Relaxed structures from a DFT study of Si on Ga's site at the As core of the Lomer edge dislocation in GaAs (F-43m)

They can include metastable forms and reference structures, such as a clean host or a free molecule. Learned potentials proposed many of the starting structures, and made any amorphous part.

The defect in the dipole's cell (As280Ga279Si, charge -1), relaxed in r2SCAN:
560
Lattice="19.9079 -20.1493 -2.0116 19.9108 20.1493 1.9971 0 0 16.0337" pbc="T T T"
Ga 19.969 -17.989 -0.013
As 22.064 -16.556 -0.007
As 18.125 -16.463 0.003
Ga 24.437 -12.282 -0.008
Ga 20.451 -12.238 -0.005
Ga 16.548 -12.146 -0.009
Ga 12.635 -11.981 -0.006
As 26.514 -10.886 -0.009
As 18.533 -10.754 -0.006
As 22.462 -10.804 -0.007
As 10.618 -10.675 -0.005
As 14.641 -10.679 -0.006
Ga 8.632 -6.675 -0.003
Ga 12.598 -6.674 -0.005
Ga 16.498 -6.564 -0.006
Ga 20.37 -6.475 -0.008
Ga 24.384 -6.465 -0.009
Ga 28.469 -6.391 -0.011
Ga 32.559 -6.378 -0.012
As 10.614 -5.362 -0.004
As 6.726 -5.224 -0.003
As 14.504 -5.224 -0.005
As 18.355 -5.037 -0.007
As 22.32 -5.027 -0.008
As 26.358 -4.976 -0.01
As 34.678 -4.974 -0.012
As 30.503 -4.874 -0.011
Ga 9.401 -1.238 -0.005
Ga 11.835 -1.239 -0.003
Si 31.654 -1.215 -0.014
Ga 5.557 -0.82 -0.002
Ga 15.68 -0.821 -0.006
Ga 1.546 -0.728 -0.001
Ga 19.696 -0.74 -0.007
Ga 23.743 -0.69 -0.009
Ga 27.912 -0.631 -0.01
Ga 37.272 -0.588 -0.014
Ga 36.018 2.236 1.904
As 19.548 -19.397 1.989
Ga 18.314 -15.075 2.007
Ga 22.265 -15.137 1.998
As 20.346 -13.655 2.003
As 24.353 -13.735 1.996
As 16.479 -13.52 1.998
Ga 18.531 -9.361 1.998
Ga 22.46 -9.362 1.997
Ga 26.501 -9.398 1.996
Ga 10.616 -9.333 1.999
Ga 14.627 -9.334 1.998
As 8.607 -8.017 2.001
As 12.624 -8.016 1.999
As 16.578 -7.933 1.999
As 20.471 -7.899 1.997
As 24.467 -7.927 1.995
As 28.506 -7.886 1.997
Ga 10.614 -4.029 2
Ga 6.842 -3.862 2.001
Ga 14.387 -3.863 2
Ga 18.161 -3.624 1.997
Ga 22.132 -3.594 1.995
Ga 26.223 -3.516 1.995
Ga 34.82 -3.484 1.965
Ga 30.507 -3.395 2.021
As 8.79 -2.512 1.999
As 12.439 -2.514 2.001
As 5.118 -2.213 2.002
As 16.11 -2.213 1.998
As 20.049 -2.147 1.997
As 24.058 -2.118 1.993
As 32.728 -2.072 1.993
As 36.98 -2.084 1.963
As 28.227 -2.041 2.005
Ga 8.189 1.911 2.002
Ga 13.052 1.911 1.999
Ga 4.066 2.103 2.003
Ga 17.183 2.099 1.997
Ga 21.198 2.147 1.995
Ga 25.138 2.199 1.982
Ga 32.309 2.614 1.986
Ga 28.798 2.691 1.993
As 10.622 3.107 2.001
As 6.251 3.471 2.002
As 14.996 3.467 1.999
As 19.101 3.585 1.997
As 23.075 3.636 1.995
As 26.772 3.936 1.998
As 34.311 3.914 1.992
As 30.576 4.236 1.976
Ga 8.605 7.718 2.001
Ga 12.636 7.719 2
Ga 16.711 7.867 1.998
Ga 20.703 7.902 1.997
Ga 24.598 8.008 1.994
Ga 28.519 8.162 1.991
As 10.619 9.242 2.001
As 14.632 9.266 1.999
As 18.688 9.34 1.998
As 22.611 9.398 1.995
As 26.51 9.465 1.994
Ga 24.642 13.586 1.994
Ga 16.753 13.691 1.999
Ga 20.765 13.681 1.997
As 18.815 15.129 1.997
As 22.783 15.112 1.996
As 35.435 0.854 3.946
Ga 19.943 -18.003 3.996
As 22.041 -16.564 3.999
As 18.071 -16.507 3.998
Ga 24.434 -12.284 4.001
Ga 20.448 -12.241 4.006
Ga 16.545 -12.143 4
Ga 12.632 -11.982 4.002
As 26.512 -10.888 4
As 18.532 -10.753 4.002
As 22.46 -10.806 4.002
As 10.617 -10.676 4.003
As 14.638 -10.678 4.003
Ga 8.631 -6.676 4.005
Ga 12.597 -6.675 4.003
Ga 16.497 -6.563 4.003
Ga 20.368 -6.475 4
Ga 24.38 -6.467 3.999
Ga 28.459 -6.402 4.012
Ga 32.572 -6.381 3.999
As 10.614 -5.362 4.004
As 6.726 -5.224 4.005
As 14.503 -5.224 4.004
As 18.355 -5.036 4.001
As 22.318 -5.027 3.999
As 26.356 -4.98 3.998
As 34.676 -4.957 3.978
As 30.496 -4.901 4.014
Ga 9.398 -1.238 4.004
Ga 11.832 -1.238 4.005
Ga 5.549 -0.821 4.006
Ga 15.679 -0.821 4.002
Ga 1.531 -0.736 4.004
Ga 19.695 -0.741 4.001
Ga 23.733 -0.699 3.998
Ga 37.3 -0.689 3.983
Ga 27.82 -0.629 3.996
Ga 33.237 -0.618 3.968
As 7.75 0.529 4.005
As 13.482 0.529 4.003
As 3.676 0.697 4.005
As 17.556 0.695 4.001
As 21.589 0.745 3.999
As 25.625 0.819 3.997
As 29.282 1.34 3.993
As 31.768 1.336 4.01
Ga 10.621 4.633 4.005
Ga 6.408 4.912 4.007
Ga 14.834 4.91 4.003
Ga 18.887 5.009 4.001
Ga 22.854 5.052 3.999
Ga 26.682 5.306 3.999
Ga 34.375 5.296 3.985
Ga 30.548 5.552 3.978
As 8.587 6.213 4.006
As 12.655 6.213 4.004
As 16.798 6.412 4.002
As 20.816 6.478 4.001
As 24.667 6.632 4
As 28.534 6.818 3.989
As 32.543 6.834 3.995
Ga 10.617 10.746 4.006
Ga 14.639 10.758 4.003
Ga 18.683 10.788 4.002
Ga 22.609 10.793 4
Ga 26.517 10.813 3.997
As 16.673 12.225 4.002
As 24.565 12.215 3.998
As 12.628 12.271 4.005
As 20.668 12.254 4
Ga 22.974 16.528 4
Ga 18.99 16.575 3.994
As 21.088 18.007 3.996
As 19.547 -19.401 6.005
Ga 18.29 -15.099 6.005
Ga 22.255 -15.143 6.004
As 20.328 -13.671 6.004
As 24.345 -13.74 6.002
As 16.477 -13.517 6.007
Ga 18.53 -9.36 6.006
Ga 22.46 -9.361 6.004
Ga 26.498 -9.403 6.007
Ga 10.615 -9.334 6.008
Ga 14.626 -9.334 6.007
As 8.607 -8.018 6.009
As 12.623 -8.017 6.008
As 16.577 -7.932 6.007
As 20.471 -7.899 6.005
As 24.468 -7.927 6.003
As 28.504 -7.893 6.011
Ga 10.615 -4.03 6.008
Ga 6.843 -3.862 6.009
Ga 14.387 -3.862 6.008
Ga 18.162 -3.624 6.005
Ga 22.134 -3.596 6.003
Ga 26.226 -3.523 6.001
Ga 34.825 -3.52 5.995
Ga 30.526 -3.38 5.994
As 8.79 -2.512 6.008
As 12.439 -2.513 6.009
As 5.118 -2.214 6.01
As 16.111 -2.213 6.006
As 20.051 -2.148 6.005
As 24.062 -2.118 6.003
As 36.983 -2.11 5.993
As 28.227 -2.028 6.002
As 32.826 -2.026 5.985
Ga 8.181 1.909 6.01
Ga 13.051 1.911 6.007
Ga 4.05 2.099 6.011
Ga 17.182 2.099 6.005
Ga 21.195 2.146 6.004
Ga 25.132 2.203 6.002
Ga 35.919 2.197 5.979
Ga 28.796 2.676 5.999
Ga 32.265 2.68 6.005
As 10.618 3.106 6.008
As 6.24 3.467 6.01
As 14.995 3.467 6.007
As 19.1 3.584 6.006
As 23.071 3.638 6.005
As 26.773 3.931 6.002
As 34.286 3.934 5.999
As 30.529 4.274 5.999
Ga 8.603 7.717 6.01
Ga 12.636 7.718 6.009
Ga 16.711 7.867 6.007
Ga 20.702 7.902 6.005
Ga 24.597 8.009 6.004
Ga 28.52 8.158 5.994
As 10.619 9.24 6.009
As 14.632 9.265 6.008
As 18.688 9.34 6.006
As 22.61 9.398 6.004
As 26.511 9.463 5.999
Ga 24.642 13.585 6.003
Ga 16.75 13.697 6.001
Ga 20.763 13.683 6.002
As 18.813 15.134 5.998
As 22.784 15.112 6.004
Ga 19.943 -18.003 8.014
As 22.041 -16.564 8.009
As 18.071 -16.507 8.012
Ga 24.431 -12.288 8.006
Ga 20.447 -12.242 8.003
Ga 16.544 -12.143 8.013
Ga 12.632 -11.983 8.013
As 26.508 -10.895 8.006
As 18.532 -10.754 8.01
As 22.458 -10.807 8.004
As 10.617 -10.676 8.014
As 14.638 -10.679 8.011
Ga 8.632 -6.676 8.014
Ga 12.597 -6.675 8.012
Ga 16.498 -6.563 8.011
Ga 20.37 -6.475 8.009
Ga 24.383 -6.468 8.007
Ga 28.47 -6.385 8.006
Ga 32.583 -6.382 8.005
As 10.614 -5.362 8.013
As 6.726 -5.224 8.013
As 14.503 -5.224 8.012
As 18.356 -5.036 8.01
As 22.32 -5.027 8.008
As 26.36 -4.977 8.007
As 34.689 -4.973 8.005
As 30.526 -4.861 8.006
Ga 9.397 -1.237 8.012
Ga 11.832 -1.237 8.013
Ga 5.548 -0.822 8.015
Ga 15.679 -0.821 8.01
Ga 1.531 -0.74 8.016
Ga 19.695 -0.742 8.01
Ga 23.733 -0.7 8.008
Ga 37.312 -0.697 8.003
Ga 27.825 -0.627 8.007
Ga 33.233 -0.63 8.004
As 7.748 0.529 8.014
As 13.482 0.529 8.011
As 3.673 0.696 8.016
As 17.556 0.695 8.009
As 21.589 0.745 8.009
As 25.626 0.816 8.008
As 35.424 0.824 8.003
As 29.285 1.342 8.006
As 31.772 1.339 8.005
Ga 10.619 4.632 8.013
Ga 6.402 4.909 8.014
Ga 14.834 4.91 8.011
Ga 18.887 5.008 8.01
Ga 22.852 5.054 8.009
Ga 26.683 5.303 8.007
Ga 34.376 5.302 8.004
Ga 30.529 5.573 8.006
As 8.583 6.21 8.013
As 12.654 6.212 8.012
As 16.797 6.412 8.011
As 20.814 6.479 8.01
As 24.667 6.63 8.008
As 28.52 6.834 8.006
As 32.538 6.835 8.005
Ga 10.619 10.743 8.014
Ga 14.643 10.756 8.013
Ga 18.684 10.79 8.009
Ga 22.608 10.795 8.007
Ga 26.52 10.807 8.007
As 16.674 12.229 8.007
As 24.568 12.212 8.007
As 12.633 12.269 8.013
As 20.667 12.256 8.008
Ga 22.976 16.527 8.008
Ga 19.002 16.561 8.007
As 21.089 18.005 8.007
As 19.548 -19.397 10.022
Ga 18.313 -15.075 10.004
Ga 22.264 -15.138 10.011
As 20.345 -13.656 10.006
As 24.352 -13.737 10.011
As 16.478 -13.52 10.015
Ga 18.531 -9.361 10.014
Ga 22.458 -9.363 10.009
Ga 26.498 -9.404 10.005
Ga 10.616 -9.333 10.018
Ga 14.627 -9.334 10.016
As 8.607 -8.017 10.018
As 12.624 -8.017 10.016
As 16.578 -7.933 10.015
As 20.471 -7.899 10.013
As 24.467 -7.929 10.01
As 28.504 -7.894 10.002
Ga 10.615 -4.029 10.017
Ga 6.842 -3.862 10.018
Ga 14.387 -3.862 10.016
Ga 18.162 -3.624 10.014
Ga 22.134 -3.596 10.013
Ga 26.226 -3.523 10.013
Ga 34.825 -3.52 10.014
Ga 30.526 -3.38 10.018
As 8.79 -2.512 10.016
As 12.439 -2.513 10.018
As 5.118 -2.214 10.02
As 16.111 -2.213 10.015
As 20.051 -2.148 10.014
As 24.062 -2.118 10.013
As 36.983 -2.11 10.012
As 28.227 -2.028 10.011
As 32.826 -2.026 10.024
Ga 8.181 1.909 10.019
Ga 13.051 1.911 10.015
Ga 4.05 2.099 10.021
Ga 17.182 2.099 10.014
Ga 21.195 2.145 10.014
Ga 25.132 2.203 10.015
Ga 35.919 2.197 10.026
Ga 28.796 2.676 10.014
Ga 32.265 2.68 10.005
As 10.618 3.105 10.017
As 6.24 3.467 10.018
As 14.995 3.466 10.015
As 19.1 3.584 10.014
As 23.071 3.638 10.013
As 26.773 3.931 10.011
As 34.286 3.934 10.01
As 30.529 4.274 10.012
Ga 8.603 7.715 10.017
Ga 12.637 7.717 10.016
Ga 16.713 7.866 10.015
Ga 20.702 7.904 10.014
Ga 24.596 8.01 10.011
Ga 28.52 8.158 10.019
As 10.62 9.238 10.017
As 14.634 9.264 10.016
As 18.687 9.343 10.015
As 22.61 9.4 10.012
As 26.511 9.463 10.015
Ga 24.643 13.584 10.011
Ga 16.76 13.685 10.016
Ga 20.768 13.68 10.014
As 18.819 15.129 10.014
As 22.785 15.112 10.012
Ga 19.969 -17.989 12.024
As 22.063 -16.556 12.016
As 18.125 -16.463 12.007
Ga 24.436 -12.283 12.014
Ga 20.451 -12.238 12.014
Ga 16.548 -12.146 12.022
Ga 12.635 -11.981 12.022
As 26.514 -10.887 12.013
As 18.533 -10.754 12.018
As 22.462 -10.804 12.014
As 10.619 -10.675 12.022
As 14.641 -10.679 12.019
Ga 8.631 -6.675 12.022
Ga 12.598 -6.674 12.02
Ga 16.498 -6.564 12.019
Ga 20.369 -6.475 12.017
Ga 24.38 -6.469 12.014
Ga 28.459 -6.402 12
Ga 32.571 -6.38 12.011
As 10.614 -5.362 12.021
As 6.726 -5.224 12.022
As 14.504 -5.224 12.02
As 18.355 -5.037 12.018
As 22.319 -5.028 12.017
As 26.356 -4.981 12.015
As 34.676 -4.957 12.031
As 30.496 -4.9 12
Ga 9.398 -1.238 12.02
Ga 11.833 -1.238 12.022
Ga 5.549 -0.821 12.024
Ga 15.679 -0.821 12.019
Ga 1.531 -0.737 12.028
Ga 19.695 -0.742 12.018
Ga 23.733 -0.699 12.018
Ga 37.301 -0.689 12.023
Ga 27.819 -0.629 12.018
Ga 33.237 -0.617 12.04
As 7.75 0.529 12.023
As 13.482 0.529 12.02
As 3.676 0.697 12.026
As 17.556 0.695 12.018
As 21.589 0.745 12.018
As 25.625 0.819 12.02
As 29.282 1.34 12.019
As 31.768 1.336 12
Ga 10.621 4.632 12.021
Ga 6.408 4.911 12.022
Ga 14.835 4.91 12.02
Ga 18.887 5.009 12.019
Ga 22.854 5.053 12.019
Ga 26.681 5.306 12.014
Ga 34.375 5.296 12.024
Ga 30.547 5.552 12.033
As 8.587 6.212 12.021
As 12.656 6.212 12.021
As 16.798 6.412 12.019
As 20.816 6.478 12.018
As 24.667 6.633 12.014
As 28.534 6.818 12.024
As 32.543 6.834 12.015
Ga 10.619 10.743 12.02
Ga 14.643 10.756 12.019
Ga 18.683 10.79 12.021
Ga 22.608 10.794 12.017
Ga 26.517 10.813 12.017
As 16.673 12.229 12.024
As 24.565 12.215 12.016
As 12.632 12.269 12.02
As 20.667 12.256 12.02
Ga 22.976 16.526 12.018
Ga 19.002 16.561 12.022
As 21.089 18.005 12.019
As 35.436 0.854 12.059
As 19.576 -19.387 14.022
Ga 18.322 -15.07 14.022
Ga 22.27 -15.134 14.021
As 20.351 -13.651 14.021
As 24.357 -13.733 14.02
As 16.477 -13.524 14.023
Ga 18.532 -9.361 14.023
Ga 22.46 -9.362 14.02
Ga 26.501 -9.398 14.018
Ga 10.617 -9.332 14.025
Ga 14.628 -9.334 14.024
As 8.607 -8.017 14.026
As 12.625 -8.017 14.024
As 16.579 -7.933 14.024
As 20.472 -7.899 14.022
As 24.467 -7.927 14.02
As 28.506 -7.886 14.016
Ga 10.614 -4.029 14.025
Ga 6.842 -3.862 14.026
Ga 14.387 -3.863 14.025
Ga 18.161 -3.624 14.022
Ga 22.132 -3.594 14.022
Ga 26.222 -3.517 14.018
Ga 34.82 -3.484 14.044
Ga 30.507 -3.392 13.993
As 8.79 -2.512 14.025
As 12.44 -2.513 14.026
As 5.118 -2.213 14.029
As 16.111 -2.213 14.023
As 20.049 -2.148 14.022
As 24.058 -2.118 14.023
As 32.73 -2.071 14.016
As 36.98 -2.084 14.043
As 28.225 -2.041 14.008
Ga 8.189 1.91 14.027
Ga 13.052 1.911 14.024
Ga 4.066 2.103 14.029
Ga 17.183 2.099 14.022
Ga 21.198 2.147 14.023
Ga 25.138 2.199 14.035
Ga 32.309 2.614 14.024
Ga 28.798 2.691 14.019
As 10.622 3.107 14.025
As 6.251 3.47 14.027
As 14.996 3.467 14.024
As 19.101 3.585 14.023
As 23.075 3.636 14.022
As 26.772 3.936 14.016
As 34.311 3.914 14.017
As 30.576 4.236 14.035
Ga 8.604 7.717 14.025
Ga 12.637 7.718 14.024
Ga 16.712 7.867 14.024
Ga 20.703 7.902 14.022
Ga 24.598 8.008 14.021
Ga 28.519 8.162 14.022
As 10.62 9.24 14.025
As 14.633 9.265 14.024
As 18.688 9.34 14.024
As 22.611 9.398 14.021
As 26.51 9.465 14.021
Ga 24.641 13.586 14.02
Ga 16.75 13.697 14.031
Ga 20.763 13.683 14.025
As 18.813 15.134 14.03
As 22.783 15.113 14.022
Ga 36.018 2.235 14.102
As 7.756 0.531 16.031
As 13.483 0.529 16.028
As 3.69 0.701 16.033
As 17.557 0.695 16.026
As 21.59 0.745 16.026
As 25.648 0.806 16.025
As 35.396 0.899 16.019
As 31.807 1.209 16.022
As 29.297 1.38 16.023
Ga 10.622 4.634 16.03
Ga 6.411 4.913 16.031
Ga 14.835 4.91 16.028
Ga 18.888 5.009 16.027
Ga 22.854 5.053 16.026
Ga 26.685 5.304 16.024
Ga 34.371 5.288 16.021
Ga 30.544 5.561 16.022
As 8.589 6.214 16.03
As 12.656 6.213 16.029
As 16.798 6.412 16.028
As 20.816 6.478 16.026
As 24.669 6.63 16.024
As 28.531 6.822 16.023
As 32.544 6.835 16.022
Ga 10.617 10.746 16.029
Ga 14.64 10.758 16.029
Ga 18.683 10.788 16.028
Ga 22.609 10.793 16.025
Ga 26.517 10.813 16.024
As 16.673 12.225 16.029
As 24.565 12.215 16.024
As 12.628 12.271 16.028
As 20.668 12.254 16.027
Ga 22.974 16.528 16.026
Ga 18.99 16.575 16.035
As 21.088 18.008 16.03
